| formula | space group | case | method | remark | result |
|---|---|---|---|---|---|
| cubic Y2O3 | Ia-3 | Zr on Y's site, in its lowest form at each charge | DD-r2SCAN | the supercell may bias an open shell's anisotropy; not checked against measurements | dE_f/dε for biaxial strain in the (001) plane, tension positive, q = 0 46 meV/%; strain derivative of the defect formation energy for uniaxial stress along [110] (tensile strain positive), charge state 0, minimum over defect orientations 5 meV/%; strain derivative of the defect formation energy for uniaxial stress along [110] (tensile strain positive), charge state 0, maximum over defect orientations 32 meV/% |
| clean TiN(100) | - | reaction MoF6 → MoF5* + F* at a full inhibitor layer of acetic acid (bound by AcOH → C2H3O2* + ½ H2; 5.6 per nm²), 1.78 nm² surface unit cell, gas-phase pressure of 10 Pa | transition-state theory on rev-vdW-DF2//r2SCAN+rVV10 | not checked against measurements; each molecule is taken to wait as the bound ion; from a constrained structure, not a true saddle; other bonds change too; the inhibitors move aside, over an unknown barrier; the top may be a constrained point on the way into the layer; with estimated vibrations | log10 of the backward rate constant (s⁻¹) at 400 °C 1.6 |